Computed values

Task: estimate the rigid-ion Morse (force field) result for BaSrTi2O6 in Amm2 (-1.2% biaxial strain in the (001) plane) (remark: doubtful; without LO-TO splitting).
Answer: maximum zone-center phonon frequency (no LO-TO splitting) 712 1/cm

Q: What does SevenNet-l3i5 (machine-learned potential) give for tetragonal Th2In in No. 140 (remark: without LO-TO splitting)?
A: The maximum zone-center phonon frequency (no LO-TO splitting) is 166 1/cm.